First-principles data

formula	symmetry	case	functional	remark	result
α-Al2O3	R-3c	bromine dopant on an oxygen site, net spin moment: 0 μB for charge +1, 1 μB for charge 0	DD-r2SCAN	one charge is never the lowest (negative U)	donor level (+1/0) above Ev 9.10 eV; donor level (+1/0) below Ec 1.05 eV
Si	-	substitutional nickel, charge -1, spin 1/2, about Cs symmetry, nucleus: Si with 1 Ni at 2.24 Å and 3 Si at 2.30 to 2.38 Å, 2.24 Å from the atom with the most spin	HSE06	not the lowest state that a search found; the ground state is unsure	atomic spin population (Voronoi partitioning) 0.005 electrons; spin-up minus spin-down s occupation in the atom's PAW sphere -0.002 electrons; PAW-sphere p spin population of the atom -0.005 electrons; integrated d spin density inside the atomic PAW sphere 0.003 electrons
the (131) twin boundary in C54 TiSi2	-	with a the shortest axis and c the longest	r²SCAN	not checked against measurements	specific grain boundary energy 0.543 J m⁻²; V_exc per unit area -0.03 Å
Si0.5Ge0.5(100) 2×1 with a single H bonded to each dimer atom	-	etch step Cl2(g) → Cl (on a further Ge) + Cl (on a further Si), with the surface's Ge-Si parted (the first reaction of Cl2 near the Ge-Si dimer bond of (*Si)2(*SiH)GeH), one Ge at the site coordinated before the step to H at 1.54 Å and Si at 2.40, 2.41 and 2.44 Å, 1.22 nm² simulation cell	HSE06-D3(BJ)//r2SCAN+rVV10	not checked against measurements; one random arrangement of the alloy	binding energy of the reactant on the surface before reaction (negative if bound) -0.26 eV; energy of the product relative to the separated reactants -3.24 eV
hydrogenated amorphous silicon carbonitride (SiCN:H) with 39% H (modelled as Si36N22C28H54)	-	one N2 molecule, at one cell's lowest site, centred 2.2 Å from the nearest atom of the undisturbed glass, closest contact N to H 2.47 Å	r2SCAN on r2SCAN+rVV10 geometries	not checked against measurements; the glass is a bond-switching model	solution energy E_sol (gas-phase reference, negative = bound) 0.14 eV
(110) boundary between twin-related grains of MnP-type NiSi	-	-	r²SCAN	-	minimum Ni-Ni internuclear distance 2.60 Å; smallest distance between an nickel atom and any silicon atom 2.25 Å; minimum Si-Si internuclear distance 2.50 Å
gas-phase reaction Ru(acac)2(CO)2 + H2 → RuH(acac)(CO)2 + Hacac	-	acac: acetylacetonato	ωB97M-V//PBE0-D3(BJ)	not checked against measurements	reaction enthalpy at 298 K 61.2 kJ/mol; reaction free energy at 298 K and 1 bar 34 kJ/mol; reaction free energy at 500 K and 1 bar 13 kJ/mol; reaction free energy at 700 K and 1 bar -6 kJ/mol
the gas-phase ion-pair formation e⁻ + InMe(NHMe) → In(NHMe)⁺ + CH3⁻ + e⁻	-	-	B2GP-PLYP-D3(BJ)//ωB97X-D3(BJ)	not checked against measurements	thermochemical threshold at 0 K 8.01 eV